Calculations on NbMo2(0001) (space group P-3m1) (d_slab = 11.2 Å) with GGA-PBE yield a surface formation energy of 3.06 J/m2. Calculations on Al2BP3 (space group Pm) with GGA-PBE yield a hole conductivity effective mass (directional harmonic mean) of 0.336 m_e. With GGA-PBE, we obtain for Ga4AlSb5 (space group R3m) a lattice parameter along the a axis of 4.400 Å, a lattice parameter c of 53.80 Å, a density of 5.053 g cm⁻³, an average distance from each atom to its closest neighbor of 2.691 Å and a minimum distance between any two atoms of 2.688 Å. Calculations on a neutral Ta vacancy in ZrTaC2 (space group R-3m) (28-atom cell) with GGA-PBEsol yield an electronic density of states near the Fermi level (within about 0.4 eV) of 0.262 states/eV per atom. With r2SCAN+D4, we obtain for SbAs (space group R3m) an electronic density of states near the Fermi level (within about 0.2 eV) of 0.073 states/eV per atom. With GGA-PBEsol, we obtain for CaAl2Si2-type BaCd2As2(10-11) (d_slab = 6.9 Å) an ionization potential (IP) of 4.21 eV. Calculations on SnPtS4 (space group P2/m) with HSE06@PBE yield a computed band-gap energy of 1.33 eV. Calculations on a sheet of PbSnSe2Te (space group R3m) (2 layers) with DFT-LDA yield an electronic density of states near the Fermi level (within about 0.2 eV) of 0.378 states/eV per atom. Calculations on RbSbF6(11-20) (space group R-3) (d_slab = 15.5 Å) with GGA-PBEsol yield a surface formation energy of 0.08 J/m2. Calculations on WAlBi(100) (space group I4mm) (d_slab = 3.5 Å) with GGA-PBE (remark: doubtful: the cells may differ in a second way, such as a distortion that only some of them made, so their differences needn't come from the stated change) yield a surface formation energy of 1.30 J/m2. With GGA-PBEsol, we obtain for a neutral missing manganese atom in SrMn2As2 (space group P-3m1) (30-atom cell, chemical potentials of the pure elements) (remark: not the ground state) a defect formation enthalpy ΔH_f of 0.63 eV. With PET-OMat-S+D3(BJ) (machine-learned potential), we obtain for AlGaTeSe (space group P3m1) a V/N of 27.3 Å3/atom.